* monoclinic Hf₄NbC₅ (C2/m, no. 12), neutral V_C center (site 1 of 3), 30-atom supercell, referenced to the pure elements: DFT (r2SCAN) E_f 1.58 eV
* Li4CuCl5 (R3m), neutral Cl vacancy (site 4 of 5), 40-atom cell, from the pure elements: BEEF-vdW E_f 5.02 eV
* rhombohedral Zn₂Cr₃AlSe₈ (R3̄m, no. 166), neutral V_Se center (next to 1 Al, 2 Cr and 1 Zn), 28-atom supercell, referenced to the pure elements: r2SCAN+rVV10 (remark: doubtful: it includes the strain energy of another functional's geometry) E_f 3.42 eV
* trigonal Ta₃WCo₈ (P3m1, no. 156), neutral V_Co center (site 3 of 4), 36-atom supercell, referenced to the pure elements: MACE-MPA-0 (machine-learned potential) E_f 2.01 eV
* cubic CaLaAuSn (F4̄3m, no. 216), neutral Ca_Sn center, 32-atom supercell, referenced to the pure elements: SevenNet-0 (machine-learned potential) E_f 1.53 eV
* trigonal Ta₂TiC₃ (P3̄m1, no. 164), neutral Ti_Ta center (site 1 of 2), 48-atom supercell, referenced to the pure elements: DFT (LDA) (remark: doubtful: it includes the strain energy of another functional's geometry) E_f -0.84 eV
* monoclinic CaAg₂Cu₉ (C2/m, no. 12), neutral V_Cu center (site 2 of 3), 36-atom supercell, referenced to the pure elements: DFT (r2SCAN) E_f 0.66 eV
* tetragonal VPtGa (I4mm, no. 107), neutral Vac_Pt center, 27-atom supercell, referenced to the pure elements: PET-MAD-S 1.6 (machine-learned potential) E_f 2.13 eV
* Ta3Nb2W5 (P2/m), neutral Nb-on-W antisite (next to 2 Nb, 2 Ta and 4 W), 40-atom cell, from the pure elements: MACE-MPA-0 (machine-learned potential) E_f 0.11 eV
* Fe2PtPdNi4 (P4/mmm), neutral Fe-on-Pd antisite, 32-atom cell, from the pure elements: DFT-PBEsol E_f 0.19 eV
* tetragonal CaPbTi₂O₆ (P4mm, no. 99), neutral Ca_Ti center (site 2 of 2), 40-atom supercell, referenced to the pure elements: DFT (r2SCAN) (remark: doubtful) E_f 7.03 eV
* trigonal HfCoAl (P31m, no. 157), neutral Hf_Al center, 27-atom supercell, referenced to the pure elements: hybrid DFT (HSE06) (remark: doubtful: it includes the strain energy of another functional's geometry) E_f 1.35 eV
* Ti2Rh (Cmcm), neutral Rh vacancy, 36-atom cell, Ti-rich: DFT-PBEsol E_f 1.00 eV
* cubic CuInAl₄O₈ (F4̄3m, no. 216), neutral Cu_Al center, 56-atom supercell, referenced to the pure elements: DFT-PBEsol E_f 5.20 eV
* tetragonal TiRh₂Si (I4/mmm, no. 139), neutral Ti_Si center, 32-atom supercell, referenced to the pure elements: DFT (r2SCAN) E_f 0.82 eV
* triclinic Ga₅Al₂N₅P₂ (P1, no. 1), neutral V_Al center (4-fold site), 28-atom supercell, referenced to the pure elements: r2SCAN+D3(BJ) (remark: doubtful: it includes the strain energy of another functional's geometry) E_f 4.93 eV